| formula | space group | system | theory | result |
|---|---|---|---|---|
| AlTaO₄ | #12 | - | HSE06 | calculated Eg^dir 6.08 eV |
| Sr₇CoRh₈Te₈O₄₈ | #1 | - | r2SCAN | formation enthalpy -1.5 eV per atom |
| rocksalt YbO | - | spin-unpolarized | r2SCANh | formation enthalpy -3.1 eV per atom |
| Hf₄GaN₂ | #63 | dilute solid solution of oxygen | r2SCAN | E_sol(O_N) -4.48 eV; ΔH_sol(O on N site) at saturation 1.04 eV; volume change per O atom substituting for N -0.2 Å³ |